Computed values

Q: What does DFT-r2SCAN give for orthorhombic ordered NaCuS₀.₅Se₀.₅ [Amm2]?
A: The formation enthalpy is -0.71 eV/atom.

Task: estimate the MS1 result for tetragonal CaGaIn₅ [P4/mmm] (remark: doubtful: it includes the strain energy of another functional's geometry).
Answer: formation enthalpy -0.20 eV/atom

Q: What does BEEF-vdW give for Al3N2P [P3m1]?
A: The formation enthalpy is -0.84 eV/atom.

Task: estimate the DFT-HSE06 result for HfNbTiN3 [P312].
Answer: formation enthalpy -1.29 eV/atom

Task: estimate the DFT-PBEsol result for Sr2CuPdAl6 [Amm2].
Answer: formation enthalpy -0.41 eV/atom

Q: What does SOGGA give for cubic Hf₃TiCN₃ [Pm3̄m]?
A: The formation enthalpy is -1.73 eV/atom.

Q: What does MS2 give for orthorhombic LaPdGaAl₂ [Imm2] (remark: doubtful: it includes the strain energy of another functional's geometry)?
A: The formation enthalpy is -0.73 eV/atom.

Q: What does DFT-r2SCAN give for tetragonal MoCu₂Ni [P4/mmm] (remark: doubtful: a missing or small moment may come from starting with too little spin, or none)?
A: The formation enthalpy is 0.42 eV/atom.

Task: estimate the DFT-PBEsol result for tetragonal Sc₃Ru₂Zn [P4/mmm].
Answer: formation enthalpy -0.52 eV/atom

Q: What does DFT-PBEsol give for tetragonal Ti₄W [I4/m]?
A: The formation enthalpy is 0.02 eV/atom.

Task: estimate the SevenNet-l3i5 (machine-learned potential) result for hexagonal ordered Zr₀.₅Ti₀.₅As [P6₃mc].
Answer: formation enthalpy -1.03 eV/atom

Q: What does DFT-PBEsol give for tetragonal NiPdZn₂As₂ [P4̄m2]?
A: The formation enthalpy is -0.27 eV/atom.

Q: What does SevenNet-l3i5 (machine-learned potential) give for orthorhombic Ti₄C₃Si [Pmm2] (remark: doubtful: it relaxed to a cell whose proportions differ from the given one's by over 8%)?
A: The formation enthalpy is -0.29 eV/atom.

Q: What does DFT (LDA) give for Cs2Na2HgAs2 [R-3m]?
A: The formation enthalpy is -0.46 eV/atom.

Q: What does DFT (LDA) give for hexagonal Mo₄Al₃ [P6/mmm]?
A: The formation enthalpy is -0.13 eV/atom.

Q: What does PET-OMAD-S (machine-learned potential) give for rhombohedral Ga₄BP₄Sb [R3m]?
A: The formation enthalpy is -0.11 eV/atom.

Task: estimate the SevenNet-l3i5 (machine-learned potential) result for tetragonal MoZnAl₂ [I4/mmm].
Answer: formation enthalpy -0.22 eV/atom

Task: estimate the PET-OMAD-S (machine-learned potential) result for trigonal Mg₂Pd₃Ga [P3̄m1].
Answer: formation enthalpy -0.71 eV/atom

Q: What does MACE-MPA-0 (machine-learned potential) give for orthorhombic CsMgZn₃As₃ [Pmm2]?
A: The formation enthalpy is -0.40 eV/atom.

Q: What does r²SCAN+SOC give for monoclinic PtPdIn [C2/m]?
A: The formation enthalpy is -0.50 eV/atom.

Q: What does DFT-PBEsol give for orthorhombic Ca₂CdO₃ [Immm]?
A: The formation enthalpy is -2.42 eV/atom.

Task: estimate the rev-vdW-DF2 result for triclinic ordered Cr₄Al₀.₅In₀.₅ [P1̄] (remark: not the ground state; doubtful: it includes the strain energy of another functional's geometry).
Answer: formation enthalpy 0.13 eV/atom

Q: What does DFT-r2SCAN give for tetragonal Ni₃CuAl₄ [P4/mmm]?
A: The formation enthalpy is -0.58 eV/atom.

Q: What does DFT (LDA) give for triclinic ordered BaZn₀.₇₅Hg₀.₂₅As [P1] (remark: doubtful: it includes the strain energy of another functional's geometry)?
A: The formation enthalpy is -0.78 eV/atom.